Simulation summary

InGa7Se7S (P3m1), +1% uniaxial strain along [11-20]; PBE+D3(BJ); average Poisson strain: -0.232 %